* ordered Cd0.5Zn0.5O [R3m, #160]: r²SCAN0 computed widest gap near the Fermi level 2.293 eV, computed gap between filled and empty levels 2.293 eV
* ordered InP0.75As0.25 [Amm2, #38]: DFT-PBEsol computed widest gap near the Fermi level 0.257 eV, computed gap between filled and empty levels 0.257 eV
* ordered MgS0.5Se0.5 [P-4m2, #115], Vac_{Se}[0], 32-atom cell: BLYP computed widest gap near the Fermi level 2.065 eV, computed gap between filled and empty levels 2.065 eV
* ordered Ge0.3Si0.7 [Cm, #8]: HSE06@PBE computed widest gap near the Fermi level 1.180 eV, computed gap between filled and empty levels 1.180 eV; vs experiment: Ge0.3Si0.7 (alloy, amorphous): optical gap = 1.5 eV (film, hydrogenated (a-Si1-xGex:H))